Computed values

W2Mo3 [C2/m], -1.5% uniaxial strain along [100] by r²SCAN => lattice constant a 10.05 Å, b 3.172 Å, c 7.048 Å, volumetric mass density 13.87 g/cc, mean nearest-neighbour distance 2.718 Å, shortest W–neighbor distance in the first coordination shell 2.717 Å
Cr₈Mn₁₅B₆ [No. 225] by GGA-PBE => lattice constant a 10.54 Å
NbTi₃O₈ [No. 10] by r²SCAN => lattice constant a 4.665 Å, b 2.975 Å, c 9.336 Å, volumetric mass density 4.671 g/cc, mean nearest-neighbour distance 1.972 Å, β angle of the conventional unit cell 90.52 °
Cu₂OS [No. 187], under 10 GPa by GGA-PBEsol => lattice constant a 3.068 Å, c 5.386 Å, volumetric mass density 6.626 g/cc, mean nearest-neighbour distance 2.187 Å, average of the 8 shortest interatomic distances from the Cu site 2.344 Å
Ni2STe [R3m], -1.2% biaxial strain in the (0001) plane by PBE+D3(BJ) => lattice constant a 3.533 Å, c 18.26 Å, volumetric mass density 6.992 g/cc, mean nearest-neighbour distance 2.309 Å, shortest Ni–neighbor distance in the first coordination shell 2.159 Å, maximum first-shell Ni–neighbour separation r_max 2.464 Å
GeSi5N8 [Pm], +1.2% biaxial strain in the (010) plane by GGA-PBEsol => lattice constant a 7.788 Å, b 2.933 Å, c 7.824 Å, volumetric mass density 3.479 g/cc, mean nearest-neighbour distance 1.758 Å, shortest N–neighbor distance in the first coordination shell 1.737 Å
TiGeO₄ [No. 65], under 7.5 GPa by GGA-PBEsol => lattice constant a 6.323 Å, b 6.351 Å, c 2.876 Å, volumetric mass density 5.305 g/cc, mean nearest-neighbour distance 1.893 Å, shortest O–neighbor distance in the first coordination shell 1.885 Å
Co₅Al₃O₉F [No. 6] by PBE+U => lattice constant a 7.930 Å, b 3.039 Å, c 9.586 Å, β angle of the conventional unit cell 112.0 °
InGaAl₂P₄ [No. 6], +0.75% [010] uniaxial strain by r²SCAN => lattice constant a 6.456 Å, b 3.954 Å, c 13.60 Å, volumetric mass density 3.467 g/cc, mean nearest-neighbour distance 2.384 Å, shortest P–neighbor distance in the first coordination shell 2.352 Å
Mo₂O₃S₃ [No. 12], under 5 GPa by GGA-PBEsol => lattice constant a 8.365 Å, b 9.216 Å, c 3.727 Å, volumetric mass density 3.884 g/cc, mean nearest-neighbour distance 2.032 Å, shortest O–neighbor distance in the first coordination shell 1.861 Å
beta-beryllium monoxide, (001)-plane biaxial strain: +1% by GGA-PBEsol => lattice constant a 4.660 Å, c 2.677 Å, volumetric mass density 2.857 g/cc, mean nearest-neighbour distance 1.622 Å, shortest O–neighbor distance in the first coordination shell 1.622 Å, maximum first-shell O–neighbour separation r_max 1.683 Å; vs measured: unstrained BeO (β, P42/mnm): a = 4.75, c = 2.74 Å (high-temperature phase, prepared at 2100 C, X-ray diffraction); unstrained BeO (β, tetragonal, P42/mnm): density = 2.69 g/cm³ (theoretical density, high-temperature phase)
Zr₂Ti₂NbN₅ [No. 71], (100)-plane biaxial strain: -1.5% by r²SCAN => lattice constant a 3.164 Å, b 4.375 Å, c 15.39 Å, volumetric mass density 6.876 g/cc, mean nearest-neighbour distance 2.177 Å, shortest Zr–neighbor distance in the first coordination shell 2.188 Å
MgZn3O4 [Cm] by r²SCAN => lattice constant a 11.80 Å, b 3.254 Å, c 5.615 Å, volumetric mass density 4.982 g/cc, mean nearest-neighbour distance 1.968 Å, β angle of the conventional unit cell 118.4 °
SnCSi₂O₈ [No. 5], (001)-plane biaxial strain: -2.25% by GGA-PBE => lattice constant a 6.421 Å, b 6.381 Å, c 7.222 Å, volumetric mass density 3.534 g/cc, mean nearest-neighbour distance 1.566 Å, shortest Si–neighbor distance in the first coordination shell 1.634 Å
SnWO₅ [No. 6], (001)-plane biaxial strain: -0.75% by GGA-PBEsol => lattice constant a 3.766 Å, b 3.750 Å, c 6.726 Å, volumetric mass density 6.739 g/cc, mean nearest-neighbour distance 1.895 Å, shortest Sn–neighbor distance in the first coordination shell 1.953 Å
MgZnNF [P3m1] by GGA-PBEsol => lattice constant a 3.465 Å, c 5.216 Å, volumetric mass density 3.756 g/cc, mean nearest-neighbour distance 1.939 Å
Ti₃NbSe₈ [No. 221], under 4.5 GPa by GGA-PBEsol => lattice constant a 6.174 Å, volumetric mass density 6.127 g/cc, mean nearest-neighbour distance 2.671 Å, average of the 8 shortest interatomic distances from the Ti site 2.671 Å
purple plague (AuAl2) [Fm-3m] by GGA-PBEsol => lattice constant a 6.012 Å, volumetric mass density 7.672 g/cc, mean nearest-neighbour distance 2.603 Å; vs measured: a = 5.99 Å (C1 (fluorite or antifluorite type)), density = 7.5 g/cm³ (C1)
TiPt₂NiSi₄ [No. 6], +1% [010] uniaxial strain by GGA-PBE => lattice constant a 5.493 Å, b 3.542 Å, c 6.101 Å, volumetric mass density 8.521 g/cc, mean nearest-neighbour distance 2.428 Å, shortest Pt–neighbor distance in the first coordination shell 2.425 Å
silver(I) sulfide [No. 63], (001)-plane biaxial strain: -1.5% by GGA-PBEsol => lattice constant a 4.597 Å, b 6.817 Å, c 7.374 Å, volumetric mass density 7.123 g/cc, mean nearest-neighbour distance 2.412 Å, shortest Ag–neighbor distance in the first coordination shell 2.399 Å; vs measured: unstrained Ag2S (P21/c): density = 7.32 g/cm³ (293 K)
TaNbO₄ [No. 65], under 5 GPa by r²SCAN => lattice constant a 6.952 Å, b 6.961 Å, c 2.871 Å, volumetric mass density 8.076 g/cc, mean nearest-neighbour distance 1.997 Å, shortest Nb–neighbor distance in the first coordination shell 2.012 Å
HfTiNi₂Si₄ [No. 6], -2% [100] uniaxial strain by GGA-PBE => lattice constant a 5.800 Å, b 2.944 Å, c 6.712 Å, volumetric mass density 6.608 g/cc, mean nearest-neighbour distance 2.419 Å, shortest Hf–neighbor distance in the first coordination shell 2.673 Å
dibismuth tritelluride [No. 166] by PBE+D3(BJ) => lattice constant a 4.387 Å, c 30.27 Å, volumetric mass density 7.905 g/cc, mean nearest-neighbour distance 3.103 Å, shortest Te–neighbor distance in the first coordination shell 3.069 Å, maximum first-shell Te–neighbour separation r_max 3.242 Å; vs measured: a = 4.383, c = 30.487 Å (tellurobismuthite, hexagonal axes), density = 7.73 g/cm³ (298 K)
Ga6AlSb7 [R3m] by GGA-PBE => lattice constant a 4.398 Å, c 75.31 Å, volumetric mass density 5.123 g/cc, mean nearest-neighbour distance 2.691 Å, shortest Sb–neighbor distance in the first coordination shell 2.688 Å, maximum first-shell Sb–neighbour separation r_max 2.700 Å